Simulation summary

When an O atom (neighbours Ga at 1.82 Å (which has 4 O), Zn at 1.98 Å (5 O), Zn at 2.03 Å (4 O), In at 2.24 Å (6 O); 2.3 Å from the defect) at an O vacancy (charge +2; the missing O was bonded to 2 Ga and 2 Zn; nearest metals Ga at 2.1 Å, Zn at 2.2 Å, Zn at 2.3 Å, Ga at 2.3 Å and In at 3.4 Å) in InGaZnO4 quenched into the amorphous state at 3 K ps⁻¹ (convolved with a 1 eV broadening function, energies calibrated on the observed peak of ZnO) is calculated with r²SCAN with a full core hole (remark: not checked against measurements; a learned potential made the glass), the O K-edge XAS peak cross-section (1st of 2 peaks) is 1.00 Mb and the cross section at the 2nd of 2 maxima in the O K-edge NEXAFS is 0.80 Mb.